Relaxed structures from a DFT study of these cases:
- an O vacancy with added NH near the interface of amorphous HfO2 on amorphous SiO2
- an O vacancy near the interface of amorphous HfO2 on amorphous SiO2

They can include metastable forms and reference structures, such as a clean host or a free molecule. Learned potentials proposed many of the starting structures, and made any amorphous part.

A periodic cell (HHf40NO149Si35, charge +4), relaxed in r2SCAN:
226
Lattice="11 0 0 0 11 0 0 0 24.3671" pbc="T T T"
Si 7.927 2.343 0.123
O 6.908 3.625 0.104
Hf 7.974 7.335 0.074
Hf 3.169 10.736 0.204
O 0.662 8.62 0.438
O 1.1 3.264 0.567
Hf 4.304 7.619 0.815
O 6.99 1.2 0.913
O 9.257 2.789 0.999
Hf 10.561 4.674 1.067
Hf 10.729 10.235 1.211
O 1.501 0.234 1.333
O 8.685 5.745 1.327
O 6.217 8.049 1.268
O 8.979 8.649 1.431
Hf 7.235 10.024 1.471
O 3.905 0.849 1.834
O 3.251 9.21 1.921
O 9.054 0.142 1.961
Hf 2.191 2.128 2.007
O 0.568 5.977 2.277
O 4.222 3.341 2.397
O 3.465 6.692 2.42
Hf 5.668 1.918 2.517
O 7.378 2.969 2.92
O 0.207 9.1 2.946
O 5.754 10.729 2.87
O 0.244 1.678 3.015
Hf 9.27 1.901 3.005
Hf 7.843 4.949 3.006
O 9.8 4.133 3.198
Hf 1.722 7.691 3.156
O 1.721 3.636 3.357
O 7.614 9.274 3.384
Hf 3.978 5.024 3.526
O 5.943 5.492 3.499
Hf 9.359 8.314 3.475
Hf 3.681 10.471 3.477
O 2.696 1.155 3.998
O 8.267 6.669 4.103
Hf 0.386 5.078 4.242
O 8.303 0.642 4.375
O 5.59 1.597 4.537
O 2.248 6.024 4.524
O 10.992 7.176 4.529
O 2.824 8.767 4.519
Hf 6.64 10.316 4.785
Hf 1.142 2.127 4.912
O 9.976 2.291 5.319
O 3.927 3.839 5.286
O 4.613 10.346 5.303
O 0.422 0.176 5.432
O 7.484 4.437 5.368
O 9.36 9.133 5.436
O 4.549 6.357 5.521
Hf 6.651 6.35 5.506
O 6.173 8.352 5.454
O 1.281 3.954 5.795
O 10.062 5.25 5.835
Hf 9.407 0.17 5.983
Hf 4.455 2.047 6.069
Hf 4.211 8.414 6.109
Hf 8.962 3.682 6.363
Hf 2.848 5.259 6.433
Hf 10.126 7.311 6.383
O 2.39 1.573 6.647
O 7.405 10.846 6.62
O 8.182 6.834 6.939
O 0.424 8.693 7.114
Hf 1.297 10.724 7.139
O 5.866 2.807 7.408
O 1.019 6.082 7.417
O 2.785 9.432 7.446
O 3.401 6.953 7.613
O 4.65 0.684 7.742
O 10.44 0.069 7.843
O 8.471 2.093 7.767
O 3.484 3.988 7.953
O 5.979 5.845 8.02
O 5.105 8.944 7.985
Hf 6.706 0.847 8.21
O 9.275 4.479 8.261
O 0.654 3.073 8.369
Hf 1.664 7.803 8.449
Hf 2.448 2.391 8.775
Hf 8.002 6.215 8.908
O 2.133 0.402 9.018
Hf 5.421 3.977 9.019
Hf 0.233 4.913 9.004
O 9.971 6.862 9.002
Hf 3.922 10.269 9.082
Hf 5.025 7.314 9.184
O 8.166 10.578 9.247
Hf 8.687 2.978 9.603
O 7.036 7.794 9.598
O 7.261 4.546 9.808
O 0.475 9.08 9.812
Hf 10.079 10.663 9.776
O 5.811 10.823 9.809
O 6.807 2.166 9.876
O 3.164 8.27 9.881
O 4.243 2.544 10.001
O 1.237 6.473 10.033
N 1.882 3.963 10.309
O 4.299 5.761 10.29
O 9.95 1.518 10.443
O 10.213 4.079 10.671
Hf 7.249 9.501 10.773
Hf 10.485 7.607 10.879
O 5.255 8.569 11.092
O 9.271 9.251 11.09
Hf 5.384 1.412 11.28
O 2.414 4.408 11.307
O 8.752 6.493 11.342
O 3.909 10.795 11.301
Hf 2.82 6.664 11.457
O 7.173 0.169 12.016
Si 4.341 9.456 12.101
Hf 10.66 2.747 12.174
O 1.288 1.64 12.307
O 0.848 6.971 12.361
O 3.018 8.637 12.648
O 6.386 2.405 12.686
O 3.89 1.906 12.814
O 7.264 8.133 12.768
O 9.014 2.028 12.903
Si 8.339 6.875 12.867
Si 7.56 1.377 13.118
O 3.413 6.16 13.24
Si 2.409 1.388 13.422
H 4.31 2.569 13.392
O 9.696 7.611 13.409
O 5.272 9.704 13.411
O 0.448 3.923 13.528
O 2.372 10.813 13.702
O 7.827 5.747 13.887
Si 0.22 7.274 13.859
Si 6.295 8.594 14.06
Si 2.361 9.276 14.084
O 0.907 8.653 14.317
O 5.511 7.261 14.469
O 7.41 0.812 14.601
O 4.87 4.596 14.627
Si 4.328 6.123 14.554
O 2.422 2.11 14.859
O 0.296 6.103 14.925
Si 0.023 4.488 14.975
O 9.453 4.11 15.074
O 7.276 9.262 15.14
Si 8.127 4.971 15.323
O 3.273 8.997 15.353
Si 7.772 10.721 15.724
O 6.989 3.941 15.821
O 4.814 2.295 15.947
Si 5.385 3.815 15.969
O 3.582 6.393 15.964
O 9.33 10.84 16.134
Si 3.288 1.804 16.231
O 0.718 3.93 16.294
O 8.447 6.079 16.46
O 3.185 0.252 16.579
Si 3.435 9.694 16.82
O 0.344 1.317 16.881
O 6.976 0.025 17.077
O 4.76 4.508 17.297
O 4.93 9.498 17.319
Si 10.018 0.555 17.434
O 2.58 2.603 17.436
Si 0.974 2.749 17.374
Si 4.229 6.042 17.419
O 5.571 6.893 17.691
O 2.479 8.985 17.896
Si 8.902 5.819 18.006
Si 6.181 10.094 18.114
O 9.137 1.698 18.196
O 9.026 4.244 18.254
O 10.25 6.626 18.367
O 3.147 6.449 18.542
O 7.026 8.815 18.633
O 10.287 10.435 18.568
O 0.306 3.094 18.803
Si 6.532 7.298 18.921
Si 9.691 2.998 19.009
O 7.787 6.333 19.022
Si 2.6 7.891 19.094
O 5.817 0.019 19.38
O 1.161 7.714 19.723
Si 10.639 7.248 19.811
Si 9.76 10.144 20.075
O 5.82 7.095 20.346
O 3.593 8.436 20.279
O 9.764 8.542 20.256
O 8.281 10.723 20.375
Si 6.824 0.382 20.588
O 9.371 2.925 20.594
O 6.943 1.98 20.746
O 10.445 6.123 20.983
O 10.77 10.89 21.114
Si 4.566 7.545 21.228
Si 8.078 2.802 21.548
O 3.711 6.275 21.741
O 6.143 10.818 21.943
O 7.544 4.262 21.985
Si 10.604 6.544 22.539
O 0.951 7.507 22.494
O 5.237 8.373 22.488
Si 0.294 0.324 22.559
O 0.846 1.863 22.573
O 5.011 4.205 22.748
O 2.425 4.105 22.778
Si 3.693 5.135 22.896
O 1.609 10.288 22.921
O 8.366 2.006 22.966
Si 6.01 9.689 23.046
O 9.33 7.366 23.068
Si 6.51 4.586 23.189
Si 1.491 8.658 23.441
Si 1.82 2.788 23.484
O 10.774 5.332 23.621
O 6.633 6.109 23.663
O 10.313 0.001 23.779
O 3.062 8.644 23.849
O 7.426 9.343 23.787
O 2.936 1.781 24.13
O 3.768 5.934 24.299
O 5.149 10.24 24.336

A periodic cell (HHf40NO149Si35, charge +5, net moment 1 μB), relaxed in r2SCAN:
226
Lattice="11 0 0 0 11 0 0 0 24.3671" pbc="T T T"
O 5.124 10.277 -0.002
Si 7.94 2.352 0.163
O 6.979 3.714 0.239
Hf 3.123 10.731 0.226
O 0.56 8.644 0.33
O 1.12 3.257 0.517
Hf 4.28 7.615 0.815
O 6.973 1.206 0.899
O 9.263 2.803 1.031
Hf 10.641 4.713 1.02
O 8.784 5.778 1.079
O 6.2 8.061 1.23
Hf 10.687 10.25 1.158
O 1.45 0.247 1.345
O 8.951 8.679 1.338
Hf 7.182 10.003 1.437
O 3.824 0.822 1.885
O 9.047 0.155 1.997
Hf 2.157 2.152 1.984
O 3.189 9.182 1.979
O 4.16 3.286 2.246
O 0.578 5.995 2.278
Hf 5.621 1.887 2.445
O 3.418 6.665 2.419
Hf 7.792 4.897 2.584
O 5.684 10.648 2.817
O 7.354 2.938 2.927
O 0.2 9.063 2.881
O 0.25 1.771 3.033
Hf 9.226 1.91 3.045
O 9.722 4.213 3.124
Hf 1.731 7.682 3.178
O 1.786 3.742 3.277
O 5.872 5.386 3.291
O 7.599 9.25 3.325
Hf 3.797 4.891 3.422
Hf 9.346 8.289 3.355
Hf 3.65 10.461 3.517
O 8.202 6.572 3.769
O 2.694 1.17 4.126
Hf 0.297 5.073 4.256
O 8.2 0.628 4.401
O 5.512 1.54 4.402
O 10.905 7.136 4.472
O 2.182 5.997 4.577
O 2.815 8.761 4.579
Hf 6.599 10.286 4.712
Hf 1.049 2.077 4.932
Hf 6.54 6.333 5.047
O 9.836 2.343 5.208
O 3.872 3.726 5.156
O 6.012 8.351 5.283
O 9.315 9.081 5.325
O 4.555 10.442 5.404
O 0.29 0.209 5.493
O 4.517 6.289 5.523
O 7.238 4.561 5.592
O 1.212 3.902 5.773
Hf 4.314 1.862 5.935
O 9.919 5.283 5.876
Hf 9.275 0.284 6.059
Hf 9.959 7.399 6.247
Hf 4.185 8.364 6.176
Hf 8.805 3.685 6.376
Hf 2.888 5.148 6.411
O 7.334 10.541 6.595
O 2.232 1.528 6.741
O 7.957 6.993 6.78
O 5.993 2.4 7.081
O 0.395 8.466 7.087
Hf 1.244 10.643 7.163
O 8.481 1.663 7.487
O 2.707 9.322 7.477
O 1.184 5.809 7.568
O 3.732 3.678 7.709
O 3.431 6.863 7.676
O 4.454 0.69 7.88
O 10.204 3.461 7.948
O 10.39 10.809 7.859
Hf 6.655 0.591 8.124
O 5.057 8.868 8.085
O 7.804 4.199 8.346
O 5.747 5.663 8.414
Hf 1.62 7.639 8.466
Hf 5.679 3.636 8.615
Hf 7.763 6.255 8.557
Hf 2.766 2.188 8.806
O 2.033 0.288 9.05
Hf 0.267 4.737 9.038
O 9.749 6.439 8.99
Hf 3.842 10.158 9.162
Hf 8.947 2.62 9.328
O 8.13 10.446 9.262
Hf 4.828 7.217 9.386
O 6.92 2.142 9.666
O 1.507 3.363 9.655
O 6.923 7.633 9.717
O 0.322 8.817 9.728
Hf 10.06 10.423 9.791
O 5.783 10.787 9.843
O 2.975 8.308 9.935
O 4.418 2.559 9.966
O 1.106 6.329 10.18
O 10.162 1.332 10.32
O 9.954 3.961 10.537
O 3.953 5.975 10.668
O 6.445 4.696 10.828
Hf 10.271 7.348 10.829
Hf 7.168 9.403 10.814
O 5.108 8.653 11.122
O 9.184 9.063 11.1
Hf 5.512 1.402 11.261
O 3.835 10.889 11.289
O 8.743 6.429 11.741
Hf 2.537 6.881 11.672
N 5.802 4.917 11.77
O 7.242 0.142 11.961
Hf 10.789 2.737 12.005
Si 4.232 9.577 12.144
O 1.54 1.842 12.199
O 6.635 2.43 12.543
O 0.516 7.162 12.453
O 2.913 8.756 12.722
O 9.26 1.824 12.803
O 7.131 8.227 12.828
O 4.11 1.823 12.91
Si 7.746 1.347 13.031
Si 8.213 6.994 13.15
Si 2.516 1.476 13.401
O 0.315 3.994 13.395
O 3.063 6.227 13.427
O 5.183 9.881 13.414
H 4.558 2.402 13.552
O 2.249 10.921 13.713
O 9.434 7.743 13.912
Si 0.004 7.412 14.018
O 7.497 5.917 14.094
Si 6.13 8.715 14.095
Si 2.231 9.405 14.174
O 5.225 7.441 14.411
O 0.799 8.753 14.424
O 7.487 0.851 14.52
Si 4.122 6.243 14.646
O 4.774 4.761 14.731
O 2.452 2.224 14.816
O 9.284 4.231 14.89
Si 10.876 4.53 14.859
O 0.25 6.122 14.917
O 7.116 9.346 15.187
Si 7.994 5.041 15.389
O 3.16 9.138 15.424
Si 7.719 10.792 15.708
O 6.895 3.995 15.925
O 4.753 2.423 15.999
Si 5.292 3.95 16.059
O 3.47 6.53 16.094
Si 3.226 1.933 16.243
O 0.49 3.862 16.167
O 9.263 10.823 16.173
O 8.416 6.085 16.539
O 3.14 0.39 16.631
O 0.293 1.297 16.918
Si 3.386 9.833 16.885
O 6.879 0.214 17.004
Si 0.843 2.789 17.321
O 4.9 9.6 17.299
O 2.455 2.754 17.386
O 4.673 4.625 17.396
Si 9.956 0.55 17.463
Si 4.187 6.173 17.511
O 5.564 6.995 17.69
O 2.486 9.152 18.02
Si 6.165 10.226 18.049
Si 8.835 5.833 18.082
O 9.076 1.707 18.211
O 8.844 4.262 18.386
O 10.225 6.589 18.381
O 7.075 8.957 18.486
O 10.204 10.429 18.596
O 0.198 3.181 18.748
O 3.166 6.608 18.675
Si 6.542 7.474 18.88
Si 9.606 3.011 19.031
O 7.758 6.47 19.075
Si 2.555 8.031 19.195
O 5.801 0.089 19.355
O 1.072 7.846 19.693
Si 10.595 7.269 19.797
Si 9.688 10.128 20.1
O 5.811 7.432 20.309
O 9.667 8.523 20.266
O 8.225 10.73 20.448
O 3.453 8.514 20.479
Si 6.767 0.403 20.603
O 9.35 2.886 20.63
O 6.894 1.997 20.802
O 10.493 6.11 20.948
O 10.736 10.859 21.116
Si 4.548 7.607 21.263
Si 8.055 2.8 21.579
O 3.858 6.21 21.698
O 6.011 10.81 21.91
O 7.558 4.267 22.049
O 1.03 7.506 22.43
Si 0.29 0.347 22.528
O 0.872 1.874 22.512
Si 10.689 6.539 22.488
O 5.185 8.354 22.596
O 2.475 4.086 22.739
O 5.043 4.148 22.868
Si 3.739 5.115 22.887
O 1.603 10.313 22.903
O 8.323 2.016 23.005
O 9.4 7.366 22.988
Si 5.945 9.718 23.051
Si 6.533 4.602 23.252
Si 1.851 2.776 23.435
Si 1.475 8.681 23.395
O 10.896 5.35 23.578
O 6.62 6.138 23.667
O 7.398 9.395 23.73
O 10.306 0.087 23.763
O 3.021 8.668 23.896
O 2.935 1.753 24.117
O 3.744 5.95 24.274
Hf 8.005 7.406 24.292

A periodic cell (HHf40NO149Si35, charge +6), relaxed in r2SCAN:
226
Lattice="11 0 0 0 11 0 0 0 24.3671" pbc="T T T"
Si 7.957 2.338 0.158
Hf 3.121 10.726 0.206
O 7.001 3.711 0.275
O 0.543 8.633 0.292
O 1.129 3.248 0.492
Hf 4.292 7.612 0.778
O 6.987 1.189 0.886
O 9.277 2.791 1.026
Hf 10.666 4.719 0.986
O 8.819 5.776 1.039
Hf 10.691 10.237 1.132
O 6.21 8.061 1.221
O 1.452 0.237 1.332
O 8.958 8.664 1.316
Hf 7.187 9.978 1.424
O 3.825 0.806 1.877
O 9.063 0.143 1.996
Hf 2.161 2.145 1.953
O 3.183 9.162 1.983
O 4.172 3.27 2.19
O 0.597 5.994 2.262
Hf 5.628 1.872 2.408
O 3.442 6.654 2.398
Hf 7.799 4.865 2.51
O 5.692 10.617 2.804
O 7.369 2.918 2.929
O 0.212 9.037 2.857
O 0.27 1.773 3.03
Hf 9.236 1.896 3.034
O 9.73 4.206 3.101
O 1.816 3.751 3.233
Hf 1.759 7.676 3.157
O 5.888 5.346 3.274
Hf 9.364 8.255 3.325
O 7.621 9.227 3.316
Hf 3.792 4.862 3.366
Hf 3.67 10.447 3.506
O 8.211 6.529 3.732
O 2.717 1.159 4.142
Hf 0.308 5.057 4.225
O 8.204 0.609 4.402
O 5.503 1.519 4.357
O 10.917 7.112 4.46
O 2.203 5.981 4.564
O 2.835 8.744 4.586
Hf 6.616 10.263 4.693
Hf 1.051 2.046 4.923
Hf 6.552 6.309 5.002
O 3.89 3.716 5.113
O 9.843 2.317 5.2
O 6.023 8.328 5.266
O 9.341 9.058 5.304
O 4.575 10.427 5.41
O 0.305 0.177 5.484
O 4.536 6.283 5.547
O 1.228 3.88 5.744
O 7.2 4.574 5.692
Hf 4.308 1.844 5.886
O 9.921 5.261 5.861
Hf 9.292 0.25 6.042
Hf 9.975 7.385 6.229
Hf 4.205 8.338 6.162
Hf 8.815 3.672 6.362
Hf 2.904 5.123 6.375
O 7.362 10.48 6.588
O 2.239 1.496 6.741
O 7.97 6.992 6.783
O 6.04 2.307 6.999
O 0.419 8.439 7.083
Hf 1.26 10.602 7.149
O 8.504 1.618 7.491
O 2.731 9.281 7.497
O 3.777 3.609 7.641
O 1.2 5.795 7.552
O 3.473 6.806 7.725
O 4.464 0.681 7.914
O 10.216 3.433 7.931
O 10.414 10.774 7.855
Hf 6.692 0.534 8.102
O 5.077 8.828 8.105
O 7.829 4.172 8.341
Hf 5.715 3.546 8.514
Hf 7.78 6.234 8.543
Hf 1.641 7.605 8.462
O 5.772 5.571 8.635
Hf 2.791 2.153 8.778
O 2.043 0.256 9.045
Hf 0.282 4.714 9.014
O 9.75 6.412 8.994
Hf 3.855 10.146 9.157
Hf 8.973 2.585 9.315
O 8.161 10.447 9.275
Hf 4.859 7.218 9.398
O 6.923 2.142 9.64
O 1.551 3.364 9.599
O 6.942 7.633 9.709
O 0.347 8.78 9.739
Hf 10.099 10.406 9.789
O 5.807 10.762 9.839
O 4.452 2.596 9.958
O 2.997 8.236 9.969
O 1.115 6.301 10.19
O 10.199 1.314 10.318
O 9.982 3.943 10.521
O 3.983 5.944 10.806
Hf 10.26 7.321 10.82
Hf 7.19 9.402 10.824
O 5.114 8.641 11.136
O 9.203 9.047 11.097
Hf 5.524 1.388 11.234
O 3.836 10.883 11.259
O 8.722 6.427 11.748
Hf 2.471 6.95 11.704
O 7.252 0.152 11.957
Hf 10.809 2.747 12.004
N 4.832 4.826 12.011
O 5.916 5.024 12.014
Si 4.234 9.587 12.141
O 1.599 1.912 12.169
O 6.646 2.458 12.483
O 0.502 7.168 12.465
O 2.891 8.803 12.725
O 9.269 1.838 12.785
O 7.125 8.243 12.834
O 4.148 1.768 12.938
Si 7.752 1.378 13.009
Si 8.203 7.006 13.158
Si 2.524 1.503 13.398
O 0.31 4.009 13.396
O 3.088 6.29 13.437
O 5.18 9.914 13.406
H 4.641 2.205 13.657
O 2.177 10.961 13.701
O 9.421 7.742 13.926
Si 10.99 7.424 14.041
O 7.46 5.937 14.091
Si 6.139 8.768 14.106
Si 2.196 9.454 14.182
O 5.223 7.505 14.448
O 0.778 8.772 14.422
O 7.466 0.92 14.506
Si 4.108 6.327 14.702
O 2.454 2.255 14.807
O 4.772 4.846 14.751
O 9.27 4.272 14.87
Si 10.866 4.542 14.863
O 0.261 6.132 14.924
O 7.144 9.412 15.165
Si 7.98 5.067 15.389
O 3.132 9.186 15.423
Si 7.739 10.862 15.693
O 6.883 4.018 15.919
O 4.742 2.471 15.969
Si 5.282 3.994 16.066
O 3.439 6.586 16.137
O 9.289 10.896 16.131
Si 3.219 1.972 16.242
O 0.464 3.866 16.169
O 8.395 6.119 16.531
O 3.146 0.431 16.637
O 0.323 1.312 16.949
Si 3.41 9.874 16.883
O 6.918 0.268 17.005
O 4.947 9.651 17.207
Si 0.844 2.816 17.339
O 2.458 2.805 17.381
O 4.66 4.661 17.403
Si 9.963 0.58 17.457
Si 4.166 6.204 17.55
O 5.534 7.038 17.718
Si 6.185 10.26 18.019
Si 8.824 5.865 18.074
O 2.564 9.186 18.051
O 9.086 1.74 18.198
O 8.844 4.293 18.368
O 10.212 6.629 18.354
O 7.088 8.984 18.453
O 10.169 10.435 18.573
O 3.145 6.621 18.717
O 0.196 3.218 18.76
Si 6.543 7.517 18.883
Si 9.601 3.044 19.026
O 7.741 6.49 19.069
Si 2.556 8.061 19.224
O 5.787 0.099 19.331
O 1.048 7.919 19.661
Si 10.587 7.301 19.773
Si 9.665 10.139 20.085
O 5.828 7.517 20.321
O 9.641 8.534 20.257
O 8.206 10.746 20.438
O 3.432 8.505 20.536
Si 6.742 0.403 20.593
O 9.319 2.909 20.62
O 6.862 1.995 20.817
O 10.512 6.121 20.906
O 10.721 10.866 21.096
Si 4.558 7.602 21.279
Si 8.032 2.804 21.575
O 3.918 6.172 21.675
O 5.981 10.775 21.884
O 7.54 4.267 22.068
O 1.045 7.502 22.398
Si 0.283 0.346 22.506
O 0.872 1.87 22.488
Si 10.706 6.532 22.451
O 5.183 8.321 22.639
O 2.482 4.073 22.709
O 5.041 4.117 22.923
Si 3.745 5.097 22.877
O 1.597 10.312 22.881
O 8.32 2.017 22.997
O 9.407 7.344 22.954
Si 5.942 9.705 23.046
Si 6.528 4.591 23.282
Si 1.855 2.766 23.406
Si 1.471 8.681 23.367
O 10.923 5.345 23.543
O 10.305 0.092 23.75
O 6.606 6.125 23.709
O 7.404 9.393 23.713
O 3.011 8.676 23.89
O 2.936 1.743 24.099
O 3.717 5.955 24.251
Hf 8.021 7.402 24.26
O 5.125 10.27 24.362

A periodic cell (HHf40NO149Si35, charge +4, net moment 2 μB), relaxed in r2SCAN:
226
Lattice="11 0 0 0 11 0 0 0 24.3671" pbc="T T T"
Si 7.925 2.34 0.136
O 6.894 3.616 0.112
Hf 7.949 7.334 0.052
Hf 3.124 10.744 0.216
O 0.601 8.646 0.415
O 1.088 3.273 0.553
Hf 4.257 7.619 0.827
O 6.973 1.184 0.892
O 9.242 2.789 1.023
Hf 10.544 4.687 1.095
O 6.177 8.046 1.242
Hf 10.691 10.264 1.197
O 1.455 0.26 1.334
O 8.673 5.753 1.304
O 8.946 8.678 1.386
Hf 7.183 10.021 1.438
O 3.819 0.857 1.867
O 3.196 9.214 1.947
O 9.027 0.145 2.002
Hf 2.132 2.16 2.005
O 4.155 3.34 2.311
O 0.551 5.977 2.305
Hf 5.608 1.915 2.433
O 3.384 6.681 2.416
O 5.664 10.669 2.805
O 7.331 2.956 2.882
O 0.197 9.114 2.929
O 0.219 1.697 3.021
Hf 9.219 1.905 3.041
Hf 7.791 4.926 2.967
O 9.757 4.16 3.208
Hf 1.683 7.687 3.182
O 1.693 3.674 3.349
O 7.568 9.288 3.339
O 5.86 5.508 3.394
Hf 9.328 8.356 3.409
Hf 3.877 4.973 3.485
Hf 3.639 10.478 3.495
O 8.223 6.715 4.02
O 2.68 1.174 4.107
Hf 0.328 5.085 4.293
O 8.191 0.661 4.403
O 5.512 1.552 4.399
O 10.914 7.168 4.489
O 2.809 8.771 4.547
O 2.198 6.006 4.582
Hf 6.577 10.335 4.713
Hf 1.05 2.101 4.926
O 9.868 2.321 5.234
O 3.881 3.743 5.187
O 7.447 4.519 5.219
Hf 6.557 6.393 5.303
O 6.017 8.379 5.323
O 9.281 9.129 5.378
O 4.53 10.46 5.391
O 0.299 0.207 5.491
O 4.512 6.308 5.535
O 1.228 3.911 5.817
Hf 4.318 1.877 5.945
O 9.974 5.296 5.909
Hf 9.274 0.291 6.069
Hf 4.146 8.401 6.161
Hf 9.895 7.388 6.255
Hf 8.846 3.692 6.355
Hf 2.879 5.157 6.444
O 7.3 10.592 6.589
O 2.232 1.554 6.74
O 7.948 6.869 6.902
O 5.949 2.464 7.1
O 0.342 8.433 7.099
Hf 1.245 10.691 7.168
O 8.482 1.674 7.49
O 2.674 9.348 7.46
O 1.206 5.789 7.611
O 3.392 6.921 7.627
O 3.693 3.74 7.767
O 4.446 0.706 7.874
O 10.389 10.831 7.856
O 10.22 3.476 7.967
Hf 6.632 0.641 8.124
O 5.03 8.896 8.063
O 7.786 4.163 8.158
O 5.742 5.742 8.155
Hf 1.596 7.651 8.456
Hf 5.662 3.74 8.657
Hf 2.77 2.221 8.837
Hf 7.786 6.148 8.78
O 9.785 6.449 9.019
O 2.042 0.319 9.061
Hf 0.28 4.733 9.074
Hf 3.833 10.169 9.167
O 8.107 10.437 9.236
Hf 8.903 2.675 9.327
Hf 4.83 7.204 9.306
O 6.907 2.142 9.658
O 1.485 3.339 9.739
O 6.894 7.652 9.698
O 0.326 8.864 9.73
Hf 10.027 10.448 9.778
O 5.77 10.799 9.838
O 2.972 8.33 9.912
O 4.414 2.584 9.983
O 1.107 6.355 10.182
O 10.107 1.357 10.304
O 6.824 4.773 10.338
O 9.933 3.981 10.545
O 3.877 5.931 10.475
Hf 10.314 7.396 10.839
Hf 7.153 9.406 10.791
O 5.094 8.637 11.112
O 9.173 9.084 11.09
Hf 5.524 1.427 11.259
O 3.844 10.892 11.305
N 6.333 5.175 11.477
Hf 2.588 6.865 11.604
O 8.786 6.444 11.708
O 7.245 0.137 11.952
Hf 10.782 2.723 11.982
Si 4.242 9.57 12.14
O 1.504 1.784 12.219
O 0.572 7.173 12.445
O 6.638 2.417 12.563
O 2.933 8.735 12.725
O 9.267 1.812 12.814
O 7.15 8.217 12.806
O 4.091 1.862 12.883
Si 7.75 1.33 13.032
Si 8.232 6.983 13.118
O 3.126 6.166 13.343
Si 2.52 1.46 13.397
O 0.324 3.983 13.372
O 5.199 9.858 13.411
H 4.515 2.495 13.491
O 2.305 10.902 13.732
O 9.466 7.742 13.866
Si 0.034 7.407 13.999
O 7.541 5.933 14.106
Si 6.145 8.681 14.071
Si 2.263 9.379 14.171
O 5.247 7.401 14.377
O 0.825 8.743 14.437
O 7.501 0.81 14.52
Si 4.156 6.191 14.581
O 4.801 4.706 14.692
O 2.465 2.21 14.814
Si 10.891 4.518 14.835
O 9.302 4.212 14.887
O 0.264 6.111 14.896
O 7.115 9.299 15.187
Si 8.023 5.039 15.386
O 3.188 9.111 15.429
Si 7.704 10.749 15.709
O 6.916 4.002 15.931
O 4.774 2.394 16.006
Si 5.312 3.923 16.039
O 3.485 6.485 16.024
O 0.514 3.851 16.143
Si 3.243 1.912 16.236
O 9.242 10.777 16.2
O 8.467 6.069 16.545
O 3.15 0.368 16.626
O 0.282 1.281 16.886
Si 3.359 9.809 16.893
O 6.834 0.159 16.992
Si 0.848 2.767 17.292
O 2.459 2.723 17.379
O 4.668 4.604 17.363
O 4.845 9.555 17.391
Si 9.959 0.525 17.46
Si 4.192 6.157 17.452
O 5.583 6.96 17.637
O 2.399 9.134 17.989
Si 8.851 5.809 18.094
Si 6.141 10.192 18.072
O 9.075 1.681 18.203
O 8.844 4.236 18.386
O 10.241 6.547 18.434
O 7.05 8.923 18.509
O 3.169 6.613 18.606
O 10.245 10.423 18.604
O 0.202 3.157 18.719
Si 6.524 7.427 18.863
Si 9.614 2.985 19.02
O 7.758 6.448 19.066
Si 2.543 8.014 19.163
O 5.81 0.077 19.371
O 1.1 7.762 19.746
Si 10.602 7.234 19.85
Si 9.717 10.122 20.106
O 5.764 7.326 20.274
O 9.701 8.519 20.279
O 3.475 8.535 20.407
O 8.245 10.711 20.424
Si 6.794 0.389 20.606
O 9.381 2.86 20.62
O 6.926 1.982 20.785
O 10.437 6.108 21.022
O 10.743 10.868 21.13
Si 4.522 7.608 21.234
Si 8.084 2.784 21.569
O 3.752 6.263 21.698
O 6.066 10.808 21.929
O 7.558 4.25 21.996
O 0.955 7.501 22.501
O 5.191 8.362 22.54
Si 0.271 0.344 22.558
O 0.836 1.878 22.556
Si 10.604 6.545 22.568
O 5.008 4.192 22.747
O 2.425 4.113 22.764
Si 3.699 5.141 22.87
O 1.582 10.306 22.928
O 8.37 1.996 22.987
O 9.331 7.378 23.078
Si 5.96 9.697 23.051
Si 6.507 4.572 23.185
Si 1.459 8.674 23.44
Si 1.814 2.798 23.468
O 6.629 6.097 23.64
O 10.777 5.342 23.652
O 10.285 0.049 23.781
O 7.387 9.351 23.765
O 3.023 8.661 23.873
O 2.919 1.78 24.118
O 3.759 5.95 24.27
O 5.114 10.268 24.345
